Computed values

compound  space group  system  theory  remark  result
bare Ir(111)  -  ordered monolayer of the sulfonic acid C6H6O3S (R-SO3H → RSO3* + ½ H2, R = phenyl), 3.93 molecules per nm², 2 per cell  r2SCAN+rVV10 on rev-vdW-DF2 geometries  not checked against measurements  substrate workfunction (WF) before SAM deposition 5.64 eV
amorphous In-Ga-Zn-O (In:Ga:Zn = 1:2:1)  -  O atom (bonded to 2 In and 2 Zn; 3.38 Å from the defect) at an O vacancy with one H 3.9 Å away (charge -1; as H on metal; the missing O was bonded to 1 In, 2 Ga and 1 Zn; the metals nearest to the vacant site are Ga at 1.8 Å, In at 2.0 Å, In at 2.2 Å, Zn at 2.5 Å and In at 3.2 Å)  HSE06 on r2SCAN geometries  such values missed their lab check; a learned potential made the glass; the structure isn't a minimum in HSE06; metals trap two of the electrons, and in HSE06 such forms are almost never as stable as charge +1; the sign means little, as η is near 1  ¹⁷O quadrupolar coupling constant C_Q -1.96 MHz
hydroxylated wurtzite ZnO(10-10), with 3.0 terminal OH, 3.0 bridging OH and 3.0 H2O per nm²  -  C atom (in C5HF6O2; bonded to 3 F and C; one of 2 alike) of reacted hexafluoroacetylacetone (enol) (split into C5HF6O2 (on Zn) and H (on O)), coverage 0.75 per nm²  HSE06 ΔSCF on r2SCAN+rVV10 geometries  not checked against measurements; other products may be lower  ΔBE(C 1s) relative to the C bonded to 3 F and C in gaseous hfacH, average of 2 such atoms -1.54 eV
gas-phase dissociative ionization e⁻ + Se(OiPr)2 → Se(OiPr)⁺ + OiPr + 2 e⁻  -  -  r2SCAN-D4//ωB97X-D3(BJ)  not checked against measurements  thermodynamic threshold (T = 0 K) 10.57 eV
elementary step AlH3* + * → AlH2* + H* on Pt(111)  -  -  optB88-vdW//rev-vdW-DF2  the same calculation in rev-vdW-DF2 missed its lab check  activation energy (Ea) relative to the adsorbed reactant state 0.03 eV; ETS relative to the gas-phase reactant -3.26 eV
monoclinic HfO2  P21/c  In–La complex (In(Hf)–La(Hf)), charge -1, spin 1/2, about C1 symmetry, nucleus: O with 1 Hf at 2.06 Å, 1 In at 2.08 Å, 1 O at 2.12 Å and 1 La at 2.35 Å, 2.12 Å from the atom with the most spin  r2SCAN on HSE06 geometries  this charge is never the stable one  e²qQ/h for ¹⁷O -6.66 MHz; net spin within the atom's Voronoi cell 0.447 electrons
otherwise pristine mixed-dimer GaP(001)(2×4)  -  reaction PH3(g) + Cl* → PH2* + HCl(g) (exchange with a surface group; the molecule's H atom bonds to the surface group's Cl atom, and the rest of the molecule stays on the surface) at a surface Ga atom, H* on a neighboring P, 2.36 nm² periodic cell  RPBE//r2SCAN+rVV10  not checked against measurements; a lower path may exist; the barrier may be largely the molecule's release from another site  ΔE‡ relative to the adsorbed reactants 1.22 eV; ΔE‡ relative to separated reactants 1.01 eV; Ea,rev (from adsorbed products) 0.28 eV; maximum rise in energy from any state to a later one on the full reaction and desorption profile 1.22 eV
the gas-phase reaction Al(SiH3)Cl2 → AlCl2 + SiH3  -  -  a collision-limit estimate on PBE0-D3(BJ)  not checked against measurements  maximum possible log10 k∞ at 200 °C, k∞ in s⁻¹ -13.6; maximum possible log10 k∞ at 300 °C, k∞ in s⁻¹ -8.1; maximum possible log10 k∞ at 400 °C, k∞ in s⁻¹ -4.3